DFT results

BiSbTe3 (space group P21/m) | HSE06 | computed smallest direct gap: 1.068 eV
Ge2C (space group I-4m2), on the lattice of Si2C | HSE06 | computed smallest direct gap: 0.620 eV